DFT results

β-silicon nitride, O-P pair (O$_\text{i}$–P$_\text{Si}$), charge 0, spin 1/2, about Cs symmetry, nucleus: N with 3 Si at 1.73 Å, 2.8 Å from the atom with the most spin, mean of 2 alike
functional: HSE06
¹⁴N isotropic hyperfine coupling constant: 1.43 MHz
axial part b of the ¹⁴N hyperfine interaction (A∥ = a$_{iso}$ + 2b): 1.12 MHz
¹⁴N nuclear quadrupole coupling constant: -2.33 MHz
EFG asymmetry parameter η: 0.09
net unpaired spin inside the atomic Voronoi polyhedron: 0.016 electrons
s-projected spin magnetization within the atom's PAW sphere: 0.001 electrons